DFT results

| crystal | symmetry | functional | lowest optical phonon at the zone centre (negative if imaginary) [cm⁻¹] |
|---|---|---|---|
| Cd6S2Se3Te | P31m | DFT-PBEsol | 34.12 |
| FrNaH2 | P4/nmm | DFT-PBEsol | 30.50 |